With HSEsol, we obtain for SnTi2Si3O12 [P1, no. 1] (remark: doubtful: it includes the strain energy of another functional's geometry) a formation energy referenced to the P2 phases of TiSiO4 and SnSiO4 of -2.396 meV atom⁻¹.